Calculated properties

InAu3Mg4 in R-3m was studied in mBEEF, where its density of states within about 0.4 eV of the Fermi level equals 0.276 states/eV per atom.
A neutral Zr vacancy (site 1 of 3) in Zr5Ag in P4/mmm (24-atom cell) was studied in DFT-HSE06, where its density of states within about 0.4 eV of the Fermi level equals 0.868 states/eV per atom.
Ba2AgB2O6 in C2/m was studied in HISS, where its density of states within about 0.4 eV of the Fermi level equals 0.090 states/eV per atom.
Within DFT-r2SCAN, Ir substituting for Co (site 1 of 3) in RhCo7 in P-6m2 (1 in 21) is found to have a density of states within about 0.4 eV of the Fermi level of 0.819 states/eV per atom, a spin polarisation near the Fermi level of -61.41 %, a net spin moment of the cell of 39.27 μB and a largest spin moment on one atom of 1.887 μB.
A substitutional C impurity at the O site in Pb2Ag5O6 in P-31m (1/12 substitution) was studied in DFT-PBEsol, where its density of states within about 0.4 eV of the Fermi level equals 0.201 states/eV per atom.
CuAgIr4 in Amm2 was studied in DFT (LDA), where its density of states within about 0.4 eV of the Fermi level equals 1.209 states/eV per atom.
PtZr4Si in P4/mcc was studied in WC, where its density of states within about 0.4 eV of the Fermi level equals 1.026 states/eV per atom.
A neutral O vacancy in Sr2TiOsO6 in Fm-3m (40-atom cell) was studied in DFT-PBEsol, where its density of states within about 0.4 eV of the Fermi level equals 0.489 states/eV per atom.
GaAl11Cu6Ir6 in P1 (dopants on nearby sites) was studied in HISS, where its density of states within about 0.4 eV of the Fermi level equals 0.058 states/eV per atom.
Within GFN1-xTB (tight binding), a neutral Se vacancy defect (site 2 of 4) in Mo2WNbSe8 in Imm2 (24-atom host supercell) (remark: doubtful: the cell's symmetry or starting geometry may have kept it from a lower structure) is found to have a density of states within about 0.4 eV of the Fermi level of 0.472 states/eV per atom.
Within DFT-r2SCAN, a substitutional Cu impurity at the Co site in NiCo2Ti2Si4 in P-3m1 (with 25% copper) (remark: doubtful: the average over energy may be far from the value at the Fermi level itself, and can even change the other way) is found to have a density of states within about 0.4 eV of the Fermi level of 0.386 states/eV per atom.
Within HSE06+D3(BJ), PtSn2NbSe8 in P2/m is found to have a density of states within about 0.4 eV of the Fermi level of 0.182 states/eV per atom.
Within DFT-r2SCAN, Si substituting for Al (next to 3 C) in Al8C3N4 in R-3m (12.5% Si) is found to have a density of states within about 0.4 eV of the Fermi level of 0.121 states/eV per atom.
Bi3Co2MnS6 in C2/m was studied in DFT-r2SCAN, where its density of states within about 0.4 eV of the Fermi level equals 0.323 states/eV per atom, its spin polarisation near the Fermi level equals 46.75 % and its largest spin moment on one atom equals 3.761 μB.
Within DFT-PBEsol, a substitutional Pb impurity at the Al site in Al2ZnTi5 in C2/m (1/8 substitution) (remark: doubtful: it relaxed to a cell whose proportions differ from the given one's by over 8%) is found to have a density of states within about 0.4 eV of the Fermi level of 1.007 states/eV per atom.
Within rVV10, WTaSSe3 in P-6m2 is found to have a density of states within about 0.4 eV of the Fermi level of 0.427 states/eV per atom.
S substituting for Se (next to 2 Ir and 1 Ni) in IrNiSe4 in C2/m (1 in 24) was studied in BEEF-vdW, where its density of states within about 0.4 eV of the Fermi level equals 0.525 states/eV per atom.
Within DFT-PBEsol, a neutral Al vacancy defect (site 3 of 8) in Al8Mo2Ti in Cm (33-atom host supercell) is found to have a density of states within about 0.4 eV of the Fermi level of 0.468 states/eV per atom.
A sheet of NbZrHfS6 was studied in r2SCAN+SOC, where its density of states within about 0.4 eV of the Fermi level equals 0.474 states/eV per atom.
A substitutional Au impurity at the Si site in 1T-SiTe2 in P-3m1 (with 11.1% gold) was studied in DFT-HSE06, where its density of states within about 0.4 eV of the Fermi level equals 0.301 states/eV per atom.
Within TM, neutral antisite Mg on the Sb sublattice (5-fold site) in Ni4La2MgSb3 in P-4m2 (30-atom host supercell) is found to have a density of states within about 0.4 eV of the Fermi level of 0.620 states/eV per atom.
Within DFT-HSE06, a neutral Zr vacancy defect (10-fold site) in CoZr3Si3 in C2/m (42-atom host supercell) is found to have a density of states within about 0.4 eV of the Fermi level of 0.366 states/eV per atom.
Si substituting for Al (site 3 of 3) in Au8Al3 in R-3c (1 in 12) was studied in vdW-DF-cx, where its density of states within about 0.4 eV of the Fermi level equals 0.205 states/eV per atom.
Ba2CaRuO6 in I4/m was studied in DFT-HSE06 (remark: not the ground state), where its density of states within about 0.4 eV of the Fermi level equals 0.064 states/eV per atom, its spin polarisation near the Fermi level equals 84.46 % and its largest spin moment on one atom equals 1.162 μB.
A substitutional Co impurity at the Mn site in G-phase Al12Mn (1/4 substitution) was studied in WC, where its density of states within about 0.4 eV of the Fermi level equals 0.306 states/eV per atom.
Within HISS, a substitutional As impurity at the Ni site in D019 InNi3 (1/18 substitution) is found to have a density of states within about 0.4 eV of the Fermi level of 0.255 states/eV per atom, a spin polarisation near the Fermi level of -6.69 % and a largest spin moment on one atom of 0.909 μB.
Pd3Se4 in R-3m was studied in rev-vdW-DF2, where its density of states within about 0.4 eV of the Fermi level equals 0.400 states/eV per atom.
Within r2SCAN+SOC, S substituting for N in Ti5Ge3N in P63/mcm (1 in 4) (remark: doubtful: the average over energy may be far from the value at the Fermi level itself, and can even change the other way) is found to have a density of states within about 0.4 eV of the Fermi level of 0.552 states/eV per atom.
A substitutional Cu impurity at the Au site (site 3 of 3) in SnGa3Au4Ca2 in C222 (1/12 substitution) was studied in r2SCAN+SOC, where its density of states within about 0.4 eV of the Fermi level equals 0.370 states/eV per atom.
Within DFT (LDA), NiZrMg14 in P-6m2 is found to have a density of states within about 0.4 eV of the Fermi level of 0.505 states/eV per atom.
Neutral antisite Ca on the La sublattice in RuLa2Ca2 in P4/mmm (30-atom host supercell) was studied in DFT-r2SCAN, where its density of states within about 0.4 eV of the Fermi level equals 0.882 states/eV per atom.
Pb substituting for Sb (site 1 of 2) in Sc8BiSb5 in I-4 (1 in 10) was studied in MS2, where its density of states within about 0.4 eV of the Fermi level equals 0.927 states/eV per atom.